Calculated properties

Formula, Symmetry, Method, Superconducting temperature at other mu star (0.10) [K], Superconducting temperature at other mu star (0.16) [K]
Pd4Se, "P-421c, #114", r2SCAN, 0.00, 0.00
Bi3Ba4, "I-43d, #220", r2SCAN, 0.40, 0.00
GaHf2C, "P63/mmc, #194", PBEsol + spin-orbit coupling, 0.00, 0.00
Ti6Si2B, "P-62m, #189", r2SCAN, 0.00, 0.00
Pt4MgLa, "F-43m, #216", PBEsol + spin-orbit coupling, 1.2, 0.42
Ir3LaB2, "P6/mmm, #191", PBEsol + spin-orbit coupling, 3.8, 2.0
SnPtSi, "R-3m, #166", PBEsol + spin-orbit coupling, 2.8, 1.4
AgLaCaSi3, "Fmmm, #69", r2SCAN, 2.5, 0.78
ordered YSb0.2P0.8, "R-3m, #166", r2SCAN, 0.00, 0.00
Cu4RuY5, "P4/mmm, #123", r2SCAN, 0.55, 0.00
half-Heusler BiNiMg, -, r2SCAN, 0.00, 0.00
Sn6Ru4Y, "I-42m, #121", PBEsol + spin-orbit coupling, 0.67, 0.11
HfMoAs, P-62m, r2SCAN, 0.35, 0.00
B2 nickel monosilicide, -, r2SCAN, 1.3, 0.35
Ni2CaGe2, "I4/mmm, #139", r2SCAN, 0.80, 0.14
Y4Rh9Ge5, R-3m, r2SCAN, 1.5, 0.44